First-principles data

rev-vdW-DF2 predicts that Pb2ZnI6 in P-31m has a C13 of 6.88 GPa, a C33 of 17.13 GPa, a C44 of 4.04 GPa and a ν_VRH of 0.305. GGA-PBEsol gives CsCdP in P4/nmm, no. 129 a C13 of 12.29 GPa, a C33 of 23.41 GPa, a C44 of 13.00 GPa, a ν_VRH of 0.206, an isotropic aggregate VP of 2.870 km/s and an isotropic aggregate VS of 1.746 km/s. GGA-PBEsol gives AgAl3As2Se2 in P-4m2, no. 115 a C13 of 53.93 GPa, a C33 of 92.72 GPa, a C44 of 29.12 GPa, a ν_VRH of 0.328, an isotropic aggregate VP of 4.791 km/s and an isotropic aggregate VS of 2.421 km/s. GGA-PBEsol gives Mo2SiP in P4mm, no. 99 a C13 of 153.4 GPa, a C33 of 377.6 GPa, a C44 of 169.6 GPa, a ħω_p (directional average) of 4.727 eV, a free-carrier plasma energy in the ab plane of 4.589 eV and a Drude plasma energy ħω_p along the c axis of 4.992 eV. HSE06 hybrid DFT gives TiCu2Si in P4/mmm, no. 123 (remark: doubtful: it relaxed to a cell whose proportions differ from the given one's by over 8%) a C13 of 93.11 GPa, a C33 of 169.4 GPa, a C44 of 70.45 GPa, a ν_VRH of 0.313, an isotropic aggregate VP of 5.852 km/s and an isotropic aggregate VS of 3.053 km/s. GGA-PBEsol gives VMnCd in I4mm a C13 of 111.7 GPa, a C33 of 186.9 GPa, a C44 of 70.80 GPa, a ν_VRH of 0.292, an isotropic aggregate VP of 5.496 km/s and an isotropic aggregate VS of 2.981 km/s. HSE06 hybrid DFT gives BaPdCuGa in R3m, no. 160 a C13 of 23.11 GPa, a C33 of 79.11 GPa, a C44 of 9.58 GPa, a ν_VRH of 0.338, an isotropic aggregate VP of 3.456 km/s and an isotropic aggregate VS of 1.710 km/s. vdW-DF-cx gives Ba4PBiO in I4mm, no. 107 a C13 of 23.78 GPa, a C33 of 67.36 GPa, a C44 of 15.51 GPa, a ν_VRH of 0.297, an isotropic aggregate VP of 3.391 km/s and an isotropic aggregate VS of 1.823 km/s. GGA-PBEsol predicts that MoRu2Cu in I4/mmm, no. 139 has a C13 of 260.9 GPa, a C33 of 329.8 GPa, a C44 of 149.0 GPa, a ħω_p (directional average) of 5.973 eV, a free-carrier plasma energy in the ab plane of 5.943 eV and a Drude plasma energy ħω_p along the c axis of 6.033 eV. GGA-PBEsol gives NaInS2 in I-42d, no. 122 a C13 of 28.80 GPa, a C33 of 24.37 GPa, a C44 of 16.24 GPa, a ν_VRH of 0.360, an isotropic aggregate VP of 3.548 km/s and an isotropic aggregate VS of 1.660 km/s. GGA-PBEsol gives NaYSSe in R3m, no. 160 a C13 of 23.95 GPa, a C33 of 63.24 GPa, a C44 of 24.85 GPa, a ν_VRH of 0.234, an isotropic aggregate VP of 4.603 km/s and an isotropic aggregate VS of 2.711 km/s. HSE06 hybrid DFT gives BaMgAg2 in R-3m, no. 166 a C13 of 15.91 GPa, a C33 of 43.07 GPa, a C44 of 11.96 GPa, a ν_VRH of 0.288, an isotropic aggregate VP of 3.104 km/s and an isotropic aggregate VS of 1.692 km/s. GGA-PBEsol gives SrCuZnGa in R3m a C13 of 19.81 GPa, a C33 of 82.55 GPa, a C44 of 13.48 GPa, a ħω_p (directional average) of 5.196 eV, a free-carrier plasma energy in the ab plane of 5.888 eV and an orientation-averaged ρλ product of 12.87 10⁻¹⁶ Ω m². rVV10 gives LuHBr2 in P63/mmc, no. 194 a C13 of 9.88 GPa, a C33 of 37.61 GPa, a C44 of 7.56 GPa and a ν_VRH of 0.264. r²SCAN+D3(BJ) gives VSTe in P3m1, no. 156 a C13 of 10.59 GPa, a C33 of 34.97 GPa, a C44 of 7.95 GPa, a maximum spin magnetic moment on a single atom of 1.491 μ_B and a ν_VRH of 0.368. SG4 predicts that Cd3Zn2SeTe4 in I-4m2, no. 119 has a C13 of 39.65 GPa, a C33 of 58.83 GPa, a C44 of 21.76 GPa, a ν_VRH of 0.342, an isotropic aggregate VP of 3.430 km/s and an isotropic aggregate VS of 1.679 km/s. GGA-PBEsol predicts that CdHgZn2S4 in I-4, no. 82 has a C13 of 59.48 GPa, a C33 of 85.60 GPa, a C44 of 34.72 GPa, a ν_VRH of 0.342, an isotropic aggregate VP of 4.334 km/s and an isotropic aggregate VS of 2.123 km/s. GGA-PBEsol predicts that CaTa2O6 in P-31m has a C13 of 59.19 GPa, a C33 of 106.4 GPa, a C44 of 42.88 GPa, a ν_VRH of 0.296, an isotropic aggregate VP of 5.116 km/s and an isotropic aggregate VS of 2.753 km/s. SG4 predicts that Ir2GaAl in P4/mmm, no. 123 has a C13 of 225.7 GPa, a C33 of 302.5 GPa, a C44 of 110.6 GPa, a ν_VRH of 0.371, an isotropic aggregate VP of 4.846 km/s and an isotropic aggregate VS of 2.195 km/s. GGA-PBEsol gives CuGeBiTe in R3m, no. 160 a C13 of 31.55 GPa, a C33 of 90.21 GPa, a C44 of 15.10 GPa, a ν_VRH of 0.342, an isotropic aggregate VP of 3.336 km/s and an isotropic aggregate VS of 1.633 km/s. GGA-PBEsol gives Zn4SSe2Te in R3m, no. 160 a C13 of 37.18 GPa, a C33 of 116.7 GPa, a C44 of 24.26 GPa, a ν_VRH of 0.304, an isotropic aggregate VP of 4.368 km/s and an isotropic aggregate VS of 2.319 km/s. rVV10 predicts that ZrSnPtS6 in P3m1, no. 156 has a C13 of 18.16 GPa, a C33 of 37.45 GPa, a C44 of 12.12 GPa and a ν_VRH of 0.250. GGA-PBEsol gives BaNiLiGa in R3m a C13 of 22.29 GPa, a C33 of 50.78 GPa, a C44 of 8.51 GPa, a ν_VRH of 0.349, an isotropic aggregate VP of 3.388 km/s and an isotropic aggregate VS of 1.631 km/s. r2SCAN meta-GGA predicts that PbCdSTe in R3m has a C13 of 9.02 GPa, a C33 of 24.99 GPa, a C44 of 13.64 GPa, a ν_VRH of 0.345, an isotropic aggregate VP of 2.507 km/s and an isotropic aggregate VS of 1.221 km/s.